| Crystal | Symmetry | System | Theory | Remark | Result |
|---|---|---|---|---|---|
| non-crystalline SiO2 with free OH at an areal density of 1.4 nm⁻² | - | etch step (*O)3Si(OH) + HCl(g) → (*O)3SiCl + H2O(g) (HCl replacing OH), reaction site: Si, initial bonds to O: 1.62, 1.64, 1.64 and 1.66 Å, bond broken: 1.62 Å, cell area: 1.45 nm² | transition-state theory on HSE06-D3(BJ)//r²SCAN+rVV10 with a CCSD(T) cluster correction | r2SCAN+rVV10 missed its lab check on barriers; one patch of a glass that a learned potential made; one site of one small amorphous model; other bonds change too; the surface is metastable, as it has a lower form | decadic logarithm of the barrier-crossing frequency per vacant site in s⁻¹ from the gas at 1 Torr and 25 °C -16.5; decadic logarithm of the barrier-crossing frequency per vacant site in s⁻¹ from the gas at 1 Torr and 250 °C -8.6; decadic logarithm of the barrier-crossing frequency per vacant site in s⁻¹ from the gas at 1 Torr and 600 °C -4.3; log10 of the rate constant in s⁻¹ for reaction from the adsorbed state at 25 °C -12.2; log10 of the rate constant in s⁻¹ for reaction from the adsorbed state at 250 °C -2.0; log10 of the rate constant in s⁻¹ for reaction from the adsorbed state at 600 °C 3.5 |
| F⁻-assisted hydrolysis of the Si–O bond in SiF3-OSiH3 (SiO2 cluster model) in aqueous solution | - | with 3 extra explicit water molecules and 1 M etchant, via an associative route other than the lowest route identified | ωB97M-V/SMD//B3LYP-D4 | this method missed its lab check; rough, as a constrained structure stands in for a saddle | Gibbs free energy of activation ΔG‡ at 25 °C for the greatest climb from the reactants or any previously reached minimum 66.0 kJ mol⁻¹ |
| a free-standing (001) film of 6 cation layers cut from monoclinic (P21/c) HfO2 | - | with 1 HF taken up on each face per 26 Å² cell | one-shot HSE06 on r²SCAN+rVV10 orbitals and geometries | not checked against measurements | E_surf (mean of both faces, relative to the crystal and free HF at 0 K) 0.18 J/m²; E_form from bulk monoclinic P21/c and free molecular HF at 0 K 48.8 meV per cation; adsorption energy per HF relative to the bare film (negative if favorable) -2.367 eV |
| β-gallium oxide | C2/m | chromium substitutional on gallium, lowest formation energy configuration for each q | HSE06 | the supercell may bias an open shell's anisotropy; not checked against measurements | algebraically smallest eigenvalue of P_ij, the elastic dipole tensor, in the 0 charge state (positive if the crystal expands) -0.2 eV; median of the three elastic dipole tensor eigenvalues for the defect with charge 0 (positive when the crystal tends to expand) 0.1 eV; highest principal component of the elastic dipole tensor, P_max (charge state 0, positive for expansion of the host) 0.4 eV |
| amorphous InZnO_x (In/Zn = 1/3) | - | O atom (neighbours Zn at 1.95 Å (which has 3 O), Zn at 1.98 Å (4 O), In at 2.09 Å (5 O), In at 2.13 Å (6 O); 2.78 Å from the defect) at an O vacancy (charge 0; the missing O was bonded to 2 In and 2 Zn; nearest metals Zn at 1.6 Å, In at 2.0 Å, Zn at 2.2 Å, In at 2.6 Å and Zn at 2.7 Å) | r²SCAN with a full core hole | such values missed their lab check; a learned potential made the glass; it may ionize in a larger cell | oxygen K-edge absorption threshold shift ΔE relative to the same atom in the absence of the defect -0.46 eV; O K-edge XANES centroid shift (same atom, with defect minus without) -0.02 eV |
| the aqueous oxidation of the Si-Ge bond of Si(OSiH3)3-GeH3 (a cluster model of SiGe under its native oxide) by H2O2 | - | 3 further explicit waters, etchant at 1 mol/L, an alternative to the lowest path found, multistep oxidation | LC-ωPBE-D3(BJ)/SMD//B3LYP-D4 | this method missed its lab check; a structure keeps a stray imaginary mode; ωB97M-V's barriers for Ge and SiGe are far above those from measured etch rates | Gibbs free energy of activation ΔG‡ at 25 °C for the greatest climb from the reactants or any previously reached minimum 130.9 kJ mol⁻¹ |
| polar Pca2₁ phase of HfO2 with 3.12 cat.% Mg and compensating vacancies on 1.56% of O sites | - | epitaxial constraint: polar phase (111), biaxial strain 0%, orientation of lowest energy for this phase, 1 SQS, Hf31MgO63 | HSE06 on r²SCAN+rVV10 geometries | not checked against measurements | calculated energy gap (counting any defect levels) 5.37 eV |
| substitutional nitrogen impurity (N_O) in an amorphous oxide of In and Ga in the atomic ratio 1:5 | - | at an O site with original Ga–O bond lengths of 1.85, 1.90 and 1.91 Å, E_F at the CBM, referenced to ½N2 and ½O2 | HISS | a learned potential made the glass; not checked against measurements, and a related check on crystals missed; one site in one model | E_form, charge state +1 6.41 eV; E_form, charge state -1 2.19 eV |
| dissociative electron capture by gaseous MoBr(CO)2 to form the MoBr(CO)⁻ anion and neutral CO | - | - | r²SCAN-D4//ωB97X-D3(BJ) | not checked against measurements; a ground state's spin is unsure | minimum energy thermochemically required for the reaction at 0 K -0.03 eV |
| Lu-doped rocksalt Al0.83Sc0.17N with 2.08% of the cation sites substituted | - | zero external stress, random alloy modelled by one Al39Sc8LuN48 SQS | PBEsol | not checked against measurements | unit-cell edge length a 4.150 angstrom |
| ruthenium aluminide | Pm-3m | Ni substituting for Al at the unstable stacking fault for [001] slip on the (110) plane | PBEsol on r²SCAN geometries | not checked against measurements; the reference site may not be converged; this method finds another magnetic state; the straight path's top, though a path that relaxes sideways is lower | ΔE_seg (site adjacent to the fault plane, nearest position, negative = segregation favored) 0.602 eV; E_seg at the most stable site near the fault, negative for binding 0.001 eV |
| W_Ga with added H near the a-HfO2/a-InGa3Zn2O8 interface | - | at a depth of 5.8 Å in amorphous InGa3Zn2O8 from interface 1 | HSE06 | one site in one model | net spin magnetic moment in charge state +3 1 μB; largest atomic Hirshfeld spin population, on W, charge state +3 0.75 μB |
| gas-phase dissociation Mo(NtBu)(NH2)2⁺ → Mo(NtBu)(NH2)⁺ + NH2 | - | - | ωB97M-V//ωB97X-D3(BJ) | not checked against measurements | dissociation energy D_0 3.92 eV |
| InGaZnO4 (amorphous, low density, 5.24 g/cm³) | - | O atom (bonded to 2 In and 1 Ga; 3.81 Å from the defect) at an O vacancy holding one H (charge -1; as H on metal; the missing O was bonded to 1 In, 1 Ga and 1 Zn; nearest metals In at 1.5 Å, Ga at 1.7 Å, Zn at 1.9 Å, Zn at 3.4 Å and Zn at 3.4 Å) | r²SCAN | not checked against measurements; a learned potential made the glass; metals trap two of the electrons, and in HSE06 such forms are almost never as stable as charge +1; without the cell's charged background, about 0.2 eV higher per unit of positive charge; with the core hole its sign may differ | initial-state contribution to the O 1s binding energy shift from the average over O atoms in the defect-free film -0.09 eV; initial-state O 1s core-level shift (CLS) from the same atom's binding energy in the pristine structure -0.04 eV |
| bare GaN(10-10) | - | etch step (*Cl)2(*N)GaCl → the surface without it + GaCl3(g) (GaCl3 leaving; once the site has reacted with 3 Cl2), 0.99 nm² cell | r²SCAN+rVV10 | it's only for a move to another site; the saddle may be that of another motion | gallium–nitrogen separation in the transition state for the bond that breaks 2.20 angstrom; Cl-Ga distance at the transition state (a bond that the reaction breaks, shorter of two) 2.31 Å; Cl-Ga distance at the transition state (a bond that the reaction breaks, longer of two) 4.17 Å |
| isolated neutral Sc–Zn atom pair | - | energies in the center-of-mass system, collision at zero impact parameter, lowest state found | scalar-relativistic r²SCAN | not checked against measurements | closest-approach distance at 1000 eV 0.519 angstrom; closest-approach distance at 3000 eV 0.3536 angstrom |
| Sc3Ni4Ge4 | Immm | r2SCAN-relaxed structure, a < b < c | r²SCAN + SOC | - | areal ballistic conductance for transport normal to the (001) plane 0.306 ×10¹⁵ S/m²; areal ballistic conductance for transport normal to the (100) plane 0.383 ×10¹⁵ S/m²; areal ballistic conductance for transport normal to the (010) plane 0.259 ×10¹⁵ S/m²; areal ballistic conductance for transport normal to the (110) plane 0.359 ×10¹⁵ S/m²; areal ballistic conductance for transport normal to the (101) plane 0.378 ×10¹⁵ S/m²; areal ballistic conductance for transport normal to the (011) plane 0.276 ×10¹⁵ S/m² |
| gaseous HfCpCl2 | - | name: dichloro(cyclopentadienyl)hafnium | ωB97X-D3(BJ) | - | vibrational zero-point energy 2.370 eV |
| copper | Fm-3m | Ru_Cu-O_i pair, 4.08 Å pair in a 108-site cell, 1 host atom common to both first shells, O–Cu coordination number 6 | r²SCAN | - | relaxation volume change ΔV_rel on pairing 0.0 Å3; largest displacement among the host lattice atoms 0.21 angstrom; QTAIM atomic charge q(Ru) -0.25 e; closest Ru-Cu contact 2.50 angstrom; off-center displacement of Ru 0.05 angstrom; QTAIM atomic charge q(O) -1.14 e |
| ditungsten carbide | P-31m | nickel substitutional on tungsten | r²SCAN | not checked against measurements | solution energy of Ni relative to bulk Ni and bulk W 0.58 eV |
| reaction 2 Ni(CH2CHCH2)Cp(g) + SiCl4(g) + 8/5 H2(g) → Ni2Si(s) + 16/5 CpH(g) + 4 HCl(g) | - | - | CCSD(T) with measured sublimation enthalpies and rev-vdW-DF2's formation energy of the solid | - | enthalpy change of the reaction at 298 K 1.55 eV |
| the reaction RuO(tmm)* → RuO* + tmm* on Ru(0001) | - | tmm: trimethylenemethane | rev-vdW-DF2 | this method puts whole depositions too far uphill | reaction energy relative to isolated adsorbed species, without coadsorbate interactions 0.02 eV |
| c-boron nitride | - | hafnium substitutional on boron, q = +1, n_def = 1 × 10²⁰ cm⁻³, no scattering by free carriers | PBEsol (partly with r²SCAN force constants) + T-matrix and Boltzmann transport | the same calculation in r2SCAN missed its lab check on dopants that give free carriers; the defect's scattering is probably a little low; from a small supercell, whose images affect the defect strongly | lattice contribution to thermal conductivity at room temperature including boundary scattering with L_b = 20 nm 56.4 W/m-K; lattice contribution to thermal conductivity at room temperature including boundary scattering with L_b = 100 nm 132 W/m-K; lattice contribution to thermal conductivity at room temperature including boundary scattering with L_b = 1000 nm 208 W/m-K |
| bare W(110) | - | HfI4 adsorbed on a full inhibitor layer of bis(dimethylamino)dimethylsilane (bound by SiMe2(NMe2)2 → SiC4H12N* + C2H6N*; 1.3 per nm²), 1.48 nm² cell, gas at 10 Pa | transition-state theory on rev-vdW-DF2//r²SCAN+rVV10 | not checked against measurements; it binds more strongly between the inhibitors; with estimated vibrations | log10 of the equilibrium site occupancy (fraction of sites) by the intact molecule at 250 °C, neglecting reactions -10.1 |
| zirconium-doped wurtzite AlN (18.8% of the cation sites) with 6.25% compensating cation vacancies | - | single-domain, fully relaxed Al36Zr9N48 supercell, one special quasi-random structure | LDA | not checked against measurements | elastic constant C11 292 GPa; elastic constant C12 132 GPa; elastic constant C13 120 GPa; elastic constant C33 241 GPa; elastic constant C44 90 GPa |
| breakdown of RhCl(PF3)2 already adsorbed on rhodium (111) into RhCl(PF3)* and PF3* | - | - | rev-vdW-DF2 | it probably has a faster way to split | TS Rh···P distance (bond cleavage) 3.09 angstrom; magnitude of the TS imaginary frequency with the slab atoms held fixed 31 1/cm; net Bader charge of the adsorbate at the transition state -0.25 e; ZPE difference between transition state and initial state -0.01 eV |
| one K atom on free-standing monolayer 1H-MoS2 with one S vacancy in the upper face | - | where it lands from above | r²SCAN+rVV10 | this method missed its lab check | z (mid-plane of the sheet = 0) 3.26 angstrom |
| the gas-phase reaction Mg(dmp)2 → Mg(dmp) + dmp | - | dmp: 3-dimethylaminopropyl | a collision-limit estimate on r²SCAN-D4//PBE0-D3(BJ) | not checked against measurements | upper-limit estimate of log10(k_∞ / s⁻¹) at T = 200 °C -10.8; upper-limit estimate of log10(k_∞ / s⁻¹) at T = 300 °C -5.1; upper-limit estimate of log10(k_∞ / s⁻¹) at T = 400 °C -1.2 |
| clean p(2×2) Si(100) with tilted (buckled) surface dimers and adsorbed N2O | - | non-dissociative adsorption, θ = 0.85 nm⁻² | rev-vdW-DF2//r²SCAN+rVV10 | the same calculation in r2SCAN+rVV10 missed its lab check; at best metastable, as a reacted form is lower in r2SCAN+rVV10 | binding energy to the surface (negative if bound) -0.99 eV |
| Lu-doped rocksalt AlN with 50% of the cation sites substituted | - | zero external stress, random alloy modelled by one Al24Lu24N48 SQS | LDA | the same calculation in r2SCAN+rVV10 missed its lab check | energy difference from the wurtzite phase, E − E_wurtzite 82.0 meV per formula unit |
| S at the Rh(111)/Ti(0001) coincidence interface | - | one impurity atom per 1.00 nm², near-coincidence match of 16:13 surface cells, in-plane rotation 13.9°, misfit accommodated by straining the titanium 1.6% and 1.6% | PBEsol | not checked against measurements; an idealized interface, with no sites tried inside the Ti; a lower, rearranged form isn't counted | minimum segregation energy over all sites, relative to a substitutional site in bulk Rh (negative if bound) -1.30 eV |
| Σ19 (331)[1-10] symmetric tilt grain boundary in L12 Al3Sc | - | - | r²SCAN | not checked against measurements | work of separation into two free surfaces 1.96 J/m² |